At the PBEsol level, the band of the symmetric Si-Cl stretch of Cl bonded to Si (the higher in wavenumber of 2 such; one mode per cell) at the reacting site after the step O-H* + Si2Cl6 → O-Si(SiCl3)Cl2* + HCl (SiCl3 = trichlorosilyl) on amorphous SiO2 slab bearing 4.1 OH per square nanometer of surface (computational cell 1.5 nm² in area) (remark: not checked against measurements; one small patch, and a learned potential made the glass; the product may have lower forms; less sure, as it couples to atoms that were held) shows an infrared intensity I⊥ (per cell, field perpendicular to the surface plane) of 15 km/mol.